DFT results

Crystal; System; Theory; Remark; Result
gaseous In2(C4H11OSi)2(CH2SiMe3)4 in the saturated vapor over solid In2(C4H11OSi)2(CH2SiMe3)4 (C4H11OSi has SMILES C[Si](C)(C)C[O-], CH2SiMe3 has SMILES C[Si](C)(C)[CH2-]); hypothetical P-1 molecular crystal with 2 formula units in the primitive cell, packing taken from the Ga analog; PBE0-D4//rev-vdW-DF2; "the same calculation in rev-vdW-DF2 missed its lab check on differences between like compounds; melting and decomposition are ignored; this method overstates metal-organics' vapor pressures, on average over tenfold; a very soft mode may overstate the entropy and pressure"; mole fraction at the temperature giving a vapor pressure of 1 Torr 1
the reaction CH3OH* → CH3O* + H* on Ru(10-15) precovered with 2.2 tmm per nm²; 1.35 nm² cell, tmm: trimethylenemethane; rev-vdW-DF2; "this method missed its lab check on clean surfaces' barriers; the layer rearranges into a lower form than its reference; the layer has a lower arrangement that the search missed; counts from the reactant's rearranged layer; the top may be too high, as its layer is in a higher form than the reactant's; the search may have missed a lower arrangement of the layer"; "activation energy from the adsorbed reactant 0.47 eV; reverse barrier height, Eb,rev, from products at infinite separation on the surface 1.36 eV"
m-HfO2; nickel incorporated on the hafnium sublattice, q = -2, S = 2/2, without phonon–carrier scattering, n_def = 1×10²⁰ cm⁻³; HSE06 (partly with r²SCAN force constants) + T-matrix and Boltzmann transport; "the same calculation in r2SCAN missed its lab check on dopants that give free carriers; leaves out scattering by the defect's spin or reorientation; the host's anharmonic force constants fit less well than usual"; "mean phonon-defect scattering rate at 1.5 THz (mass perturbation only) 0.47 ns⁻¹; mean phonon-defect scattering rate at 2 THz (mass perturbation only) 1.5 ns⁻¹; mean phonon-defect scattering rate at 3 THz (mass perturbation only) 9.5 ns⁻¹; mean phonon-defect scattering rate at 4 THz (mass perturbation only) 33 ns⁻¹; mean phonon-defect scattering rate at 6 THz (mass perturbation only) 46 ns⁻¹; mean phonon-defect scattering rate at 8 THz (mass perturbation only) 33 ns⁻¹"
adsorbed Ag monomer on Ir(111) stretched biaxially by 3%; -; RPBE; the same calculation in r2SCAN+rVV10 missed its lab check on metal adatoms; ΔE_ads from the free atom (negative = exothermic) -2.155 eV
tetragonal TiSrO3; silver incorporated on the titanium sublattice, overall spin moment 2 μB when the defect charge is -1, 1 μB when it is -2; HSE06; "depends on the cell's size; may include a distortion of the host itself"; "configuration-coordinate difference ΔQ between the q = -1 and q = -2 equilibrium geometries 3.52 amu^½ Å; maximum atomic displacement between charge states -1 and -2 0.25 Å"
bare GaN(10-10); band of the Ga-Cl stretch of Cl bonded to Ga (one mode per cell) at the reacting site after the step HfCl4 → HfCl3* + Cl*, cell area 1.0 nm²; rev-vdW-DF2; the product may have lower forms; ⟨d⟩ of the stretching bonds 2.209 Å
SiO2(101) (α-cristobalite, 4.9 single silanols/nm²); band of the O-H stretch of OH bonded to Sn (3 modes per cell) at the reacting site before the step Sn-O-H* + HfCl4 → Sn-O-HfCl3* + HCl (earlier: SnCl4 binds at O-H and loses Cl as HCl, then H2O replaces the grafted group's Cl with OH, releasing HCl (three times)), cell area 1.6 nm²; PBEsol; not checked against measurements; infrared band strength per cell for out-of-plane polarisation 68 km/mol
amorphous Si2N2O; reaction Si-N + HCl → Si-Cl + H-N of one molecule with one Si-N bond, at one 1.72 Å bond picked for a low transition state, with the attacked Si bonded to 1 O and 3 N, and the leaving N to 3 Si at angles of 87° and 122° to the bond; PBE0-D3(BJ) on r²SCAN+rVV10 geometries; "a learned potential made the glass; the highest of 2 saddles; the attacked bond doesn't fully break"; computed zone-center band gap of the transition-state supercell 4.96 eV